DFT results

Si: silicon with 1 C and 2 Si added, in charge state +2, structure a974c4 / DFT (r2SCAN) / energy relative to the initial configuration -0.55 eV